Simulation summary

| crystal | theory | remark | result |
|---|---|---|---|
| amorphous Si25Se60Te15 | r²SCAN+rVV10 | a learned potential made the glass | gravimetric density 3.831 g/cm³; Young's modulus 12.479 GPa; ⟨CN⟩ 2.507; mean bond length 2.356 Å; formation energy per atom -0.279 eV/atom |
| amorphous silicon magnesium oxynitride (Mg/(Si+Mg) = 0.43, N/(N+O) = 0.4) | r²SCAN+rVV10 | a learned potential made the glass | gravimetric density 2.815 g/cm³; Young's modulus 136.663 GPa; average cation coordination number 4.306; mean bond length 1.870 Å; formation energy per atom -2.204 eV/atom |
| amorphous Se-Ge-Te (25 at.% Ge and 25 at.% Te, balance Se) | r²SCAN+rVV10 | a learned potential made the glass | specific mass 4.62 g/cm³ |
| amorphous Si74Ti15B11 oxide | r²SCAN+rVV10 | a learned potential made the glass | gravimetric density 2.325 g/cm³; Young's modulus 56.442 GPa; average cation coordination number 3.971; mean bond length 1.633 Å; formation energy per atom -2.967 eV/atom |
| amorphous In74Si26 oxide | r²SCAN+rVV10 | a learned potential made the glass | specific mass 5.83 g/cm³ |
| amorphous Fe0.76P0.24 | r2SCAN | a learned potential made the glass | specific mass 7.04 g/cm³ |
| amorphous silicon aluminum oxynitride (Al/(Si+Al) = 0.22, N/(N+O) = 0.21) | r²SCAN+rVV10 | a learned potential made the glass | specific mass 2.60 g/cm³ |
| amorphous Sb52Sn12Te36 | r²SCAN+rVV10 | a learned potential made the glass | gravimetric density 6.125 g/cm³; Young's modulus 29.188 GPa; ⟨CN⟩ 3.008; mean bond length 2.943 Å; formation energy per atom 0.020 eV/atom |
| amorphous Si93La7 oxynitride with 63% N | r²SCAN+rVV10 | a learned potential made the glass | gravimetric density 3.195 g/cm³; Young's modulus 170.833 GPa; average cation coordination number 4.216; mean bond length 1.812 Å; formation energy per atom -1.743 eV/atom |
| amorphous Fe0.73B0.27 | r2SCAN | a learned potential made the glass | specific mass 7.22 g/cm³ |
| amorphous S0.554Te0.226As0.13Si0.09 | a learned potential | - | specific mass 3.271 g/cm³; atomic density 33.456 atoms/nm³; ⟨r⟩ 2.362 |
| amorphous silicon aluminum oxynitride (Al/(Si+Al) = 0.3, N/(N+O) = 0.63) | r²SCAN+rVV10 | a learned potential made the glass | gravimetric density 3.002 g/cm³; Young's modulus 203.637 GPa; average cation coordination number 4.069; mean bond length 1.755 Å; formation energy per atom -1.784 eV/atom |
| amorphous Co0.74B0.14Fe0.12 | r2SCAN | a learned potential made the glass | gravimetric density 8.388 g/cm³; ⟨CN⟩ 12.42; mean bond length 2.451 Å; formation energy per atom 0.046 eV/atom |
| amorphous Hf0.54La0.46O1.77 | r²SCAN+rVV10 | a learned potential made the glass | gravimetric density 7.796 g/cm³; Young's modulus 109.434 GPa; average cation coordination number 6.533; mean bond length 2.299 Å; formation energy per atom -3.762 eV/atom |
| amorphous Mg0.42Co0.38Zr0.2 | r2SCAN | a learned potential made the glass | gravimetric density 4.814 g/cm³; ⟨CN⟩ 12.11; mean bond length 2.900 Å; formation energy per atom 0.065 eV/atom |
| amorphous Si0.75Y0.19Al0.06O1.88 | a learned potential | - | specific mass 2.754 g/cm³; atomic density 68.575 atoms/nm³; average cation coordination number 4.423 |